Computed values

| Formula | Symmetry | Case | Method | Remark | Result | experiment |
|---|---|---|---|---|---|---|
| Ir2InGa | P4/mmm | (110) surface, 12.6 Å film | HSE12s+SOC | - | density of states within about 0.2 eV of the Fermi energy 0.424 states/eV per atom | - |
| LaFe2C2 | Fddd | (010) facet, slab thickness = 8.5 Å | optB88-vdW | doubtful: it includes the strain energy of another functional's geometry | specific surface energy 1.59 J m⁻² | - |
| K2MgCl2I2 | I4/mmm | neutral potassium vacancy, 35-site supercell, all Δμ = 0 relative to the elemental phases | LDA | doubtful: it includes the strain energy of another functional's geometry | formation energy 4.77 eV | - |
| MgTa4Rh5 | P4/mmm | neutral tantalum vacancy (site 2 of 2), 40-site supercell, all Δμ = 0 relative to the elemental phases | PET-MAD-S 1.6 (machine-learned potential) | - | formation energy 1.67 eV | - |
| MgMnSi | P4/nmm | (100) surface, 7.6 Å film | HSE06 | doubtful: the result may owe much to the strain of another method's geometry | maximum spin magnetic moment on a single atom 3.730 Bohr magnetons | - |
| InGa2N3 | Pmn21 | tin-on-indium substitution, 1/4 substitution | SevenNet-0 (machine-learned potential) | - | substitutional energy 0.14 eV | - |
| BaSrNCl | R3m | neutral strontium vacancy, 28-site supercell | HSE06 | - | calculated largest Eg near the Fermi energy 1.389 eV; calculated HOMO-LUMO energy gap ΔEHL 0.676 eV; net μ_spin per cell 2 Bohr magnetons; maximum spin magnetic moment on a single atom 0.636 Bohr magnetons | - |
| ordered MgPbSe1.5Te0.5 | P1 | neutral magnesium vacancy (next to 5 Se and 1 Te), 32-site supercell | HSE06 | - | calculated largest Eg near the Fermi energy 1.527 eV; calculated HOMO-LUMO energy gap ΔEHL 0.000 eV | - |
| VMoNbS6 | - | neutral sulfur vacancy (next to 2 Mo and 1 V) in a sheet, 27-site supercell | PBEsol | - | density of states within about 0.4 eV of the Fermi energy 0.465 states/eV per atom | - |
| Sn3PtS4Se4 | Pm | antimony-on-tin substitution (next to 3 S and 3 Se), 1/6 substitution | r2SCAN+D3(BJ) | - | a 6.412 Å; lattice constant b 3.713 Å; lattice parameter c 12.06 Å; average distance from the dopant site to its 6 nearest neighbors 2.680 Å; atomic volume change ΔΩ/Ω0 0.896 % | - |
| SnPt3S8 | P2/m | freestanding sheet, 3-layer-thick film | r²SCAN | - | valence band maximum below the vacuum level 6.31 eV | - |
| Sr2MgNiIn6 | P-3m1 | - | SevenNet-0 (machine-learned potential) | - | K0 39 GPa | - |
| Sc2VPt9 | P4/mmm | neutral platinum-on-scandium antisite, 24-site supercell, all Δμ = 0 relative to the elemental phases | PBEsol | - | formation energy 4.37 eV | - |
| Sc2N | P63mc | (11-20) facet, slab thickness = 6.4 Å | r²SCAN | - | density of states within about 0.2 eV of the Fermi energy 1.052 states/eV per atom | - |
| rutile IrO2 | - | (101) facet, slab thickness = 10.3 Å | EV93 | - | work function 4.66 eV | - |
| Rb2NaRhBr6 | P-3m1 | neutral fluorine interstitial, 30-site supercell | SCAN+rVV10 | - | net μ_spin per cell 1.001 Bohr magnetons; maximum spin magnetic moment on a single atom 0.270 Bohr magnetons | - |
| La6Pd9Au3Si2Sb10 | P1 | intermediate defect pair | mBEEF | - | density of states within about 0.4 eV of the Fermi energy 0.358 states/eV per atom | - |
| V2MoS6 | C2/m | freestanding sheet, 2-layer-thick film | LDA | - | work function 5.92 eV | - |
| CsTlZn2Sb2 | P-3m1 | (11-20) facet, slab thickness = 9.0 Å | r2SCAN+SOC | doubtful: it includes the strain energy of another functional's geometry | specific surface energy 0.36 J m⁻² | - |
| PdAuSn | I4mm | (110) facet, slab thickness = 15.0 Å | HSE06 | - | density of states within about 0.2 eV of the Fermi energy 0.270 states/eV per atom | - |
| YHfP2 | R-3m | - | PBEsol | - | K0 121 GPa | - |
| Hf2TiPd2Ni2Sb4 | P1 | copper-on-nickel substitution (site 1 of 2), 1/6 substitution | PET-OMat-S (machine-learned potential) | - | substitutional energy 0.70 eV | - |
| PtCuTe4 | P2/m | - | r2SCAN+SOC | - | density of states within about 0.4 eV of the Fermi energy 0.489 states/eV per atom | - |
| ordered W0.5Mo0.5PSb | Cm | tellurium-on-antimony substitution (next to 1 Mo, 1 P and 2 W), 25% Te substitution | r²SCAN | - | a 12.05 Å; lattice constant b 3.298 Å; lattice parameter c 5.455 Å; average distance from the dopant site to its 4 nearest neighbors 2.728 Å; atomic volume change ΔΩ/Ω0 0.692 % | - |
| Ba3LaSr4Zn2 | Amm2 | - | SevenNet-l3i5 (machine-learned potential) | - | average volume per atom 46.4 Å3/atom | - |
| In5As3S3 | Pm | N substituting for S (2-fold site), 1 in 9 | r²SCAN | - | net μ_spin per cell 1 Bohr magnetons; maximum spin magnetic moment on a single atom 0.810 Bohr magnetons | - |
| BZrN2Cl | I-4m2 | - | GLLB-SC | - | conduction-band effective mass 1.37 mₑ | - |
| SrO | P63/mmc | (10-11) surface, 9.0 Å film | rMS-RPBEl | - | conduction band minimum below the vacuum level 2.03 eV | SrO (Fm-3m): electron affinity 1 eV |
| Zr2PtGe2 | C2/m | - | r²SCAN | - | shortest interatomic distance d_min 2.457 Å | - |
| AuAg3 | Pnma | - | HSE12 | - | density of states within about 0.4 eV of the Fermi energy 0.209 states/eV per atom | - |
| Zr3SSe5 | P31m | freestanding sheet, 2-layer-thick film | r2SCAN-L | - | valence band maximum below the vacuum level 5.88 eV | - |
| InGa6P3As4 | R3m | iron-on-gallium substitution (site 1 of 6), 1/18 substitution | r2SCAN+rVV10 | doubtful: it includes the strain energy of another functional's geometry | substitutional energy 1.66 eV | - |